| crystal | space group | method | result |
|---|---|---|---|
| GdPdSn | Pnma | r2SCAN meta-GGA | imaginary part of the dielectric constant due to interband transitions at 3 eV 10; imaginary part of the dielectric constant due to interband transitions at 5 eV 8.7 |
| Nb5Cu | P4/mmm | r2SCAN meta-GGA | imaginary part of the dielectric constant due to interband transitions at 3 eV 17; imaginary part of the dielectric constant due to interband transitions at 5 eV 15 |
| YAl3Ge3 | R-3 | r2SCAN meta-GGA | imaginary part of the dielectric constant due to interband transitions at 3 eV 24; imaginary part of the dielectric constant due to interband transitions at 5 eV 12 |
| C15 ZrFe2 | - | r2SCAN meta-GGA | imaginary part of the dielectric constant due to interband transitions at 0.5 eV 25; imaginary part of the dielectric constant due to interband transitions at 0.75 eV 27; imaginary part of the dielectric constant due to interband transitions at 1 eV 43; imaginary part of the dielectric constant due to interband transitions at 1.25 eV 36; imaginary part of the dielectric constant due to interband transitions at 1.5 eV 35; imaginary part of the dielectric constant due to interband transitions at 2 eV 27 |